Computed values

Q: What does BEEF-vdW give for Au1 Cu1 In2 Te4 (I-4)?
A: The shear modulus (Hill average) is 15.13 GPa, the Young's modulus (Hill average) is 40.07 GPa, the elastic constant C11 is 50.22 GPa, the elastic constant C12 is 31.89 GPa, the elastic constant C13 is 31.84 GPa and the elastic constant C33 is 50.37 GPa.

Task: estimate the MACE-MPA-0 (machine-learned potential) result for As5 Nb6 P1 (P-62m).
Answer: shear modulus (Hill average) 105.8 GPa, Young's modulus (Hill average) 261.4 GPa, elastic constant C11 240.3 GPa, elastic constant C12 80.96 GPa, elastic constant C13 122.4 GPa and elastic constant C33 418.5 GPa

Q: What does SevenNet-l3i5+D3(BJ) (machine-learned potential) give for As2 In2 K2 O1 (C2/m)?
A: The shear modulus (Hill average) is 12.69 GPa, the Young's modulus (Hill average) is 32.39 GPa, the highest zone-centre vibration of the computed cell is 514.9 cm⁻¹, the Poisson's ratio (Hill average) is 0.276, the longitudinal speed of sound in a polycrystal is 3.022 km/s and the transverse speed of sound in a polycrystal is 1.681 km/s.

Q: What does PET-OMat-S+D3(BJ) (machine-learned potential) give for C1 Cu1 N1 Te1 (R3m)?
A: The shear modulus (Hill average) is 10.67 GPa, the Young's modulus (Hill average) is 29.56 GPa, the elastic constant C11 is 50.04 GPa, the elastic constant C12 is 30.42 GPa, the elastic constant C13 is 27.06 GPa and the elastic constant C33 is 152.9 GPa.